Computed values

r²SCAN run on Ca₃CuSi₃ (No. 12) finished: bare intraband plasma frequency ħω_p = 2.59 eV, minimum unscreened ħω_p over polarizations = 1.66 eV, first (lowest) plasmon energy = 13.98 eV, absorptance averaged over the solar spectrum in the opaque limit = 58 %, visible light transmission (VLT) through a 10 nm film = 28 %, hyperbolic window width = 0.16 eV
r²SCAN run on AgMg₆Sc (No. 123) finished: bare intraband plasma frequency ħω_p = 4.83 eV, minimum unscreened ħω_p over polarizations = 4.09 eV, first (lowest) plasmon energy = 11.07 eV, −Re(ε)/Im(ε) at a wavelength of 633 nm = 0.81, absorptance averaged over the solar spectrum in the opaque limit = 27 %, visible light transmission (VLT) through a 10 nm film = 22 %
r²SCAN run on Pd₅Zn (No. 12) finished: bare intraband plasma frequency ħω_p = 5.30 eV, minimum unscreened ħω_p over polarizations = 4.28 eV, −Re(ε)/Im(ε) at a wavelength of 633 nm = 0.73, absorptance averaged over the solar spectrum in the opaque limit = 29 %, visible light transmission (VLT) through a 10 nm film = 25 %, hyperbolic window width = 0.00 eV
r²SCAN run on VFeZn (I4mm) finished: bare intraband plasma frequency ħω_p = 3.36 eV, minimum unscreened ħω_p over polarizations = 2.57 eV, first (lowest) plasmon energy = 14.77 eV, absorptance averaged over the solar spectrum in the opaque limit = 45 %, visible light transmission (VLT) through a 10 nm film = 18 %, hyperbolic window width = 0.04 eV
r²SCAN run on Ba2Mg3AlSn4 (P-4m2) finished: bare intraband plasma frequency ħω_p = 4.12 eV, minimum unscreened ħω_p over polarizations = 0.45 eV, first (lowest) plasmon energy = 11.24 eV, absorptance averaged over the solar spectrum in the opaque limit = 46 %, visible light transmission (VLT) through a 10 nm film = 20 %, hyperbolic window width = 0.68 eV
r²SCAN+rVV10 run on AuBa₅Bi₂O (No. 123) finished: bare intraband plasma frequency ħω_p = 1.63 eV, minimum unscreened ħω_p over polarizations = 0.47 eV, first (lowest) plasmon energy = 7.61 eV, absorptance averaged over the solar spectrum in the opaque limit = 69 %, visible light transmission (VLT) through a 10 nm film = 48 %, hyperbolic window width = 0.22 eV
r²SCAN run on Co₂Ga₂Zn (No. 127) finished: bare intraband plasma frequency ħω_p = 3.74 eV, minimum unscreened ħω_p over polarizations = 3.51 eV, first (lowest) plasmon energy = 15.36 eV, absorptance averaged over the solar spectrum in the opaque limit = 50 %, visible light transmission (VLT) through a 10 nm film = 22 %, hyperbolic window width = 0.00 eV
r²SCAN run on Ir₆Si₄Sr (No. 187) finished: bare intraband plasma frequency ħω_p = 3.40 eV, minimum unscreened ħω_p over polarizations = 3.27 eV, first (lowest) plasmon energy = 20.43 eV, absorptance averaged over the solar spectrum in the opaque limit = 48 %, visible light transmission (VLT) through a 10 nm film = 22 %, hyperbolic window width = 0.00 eV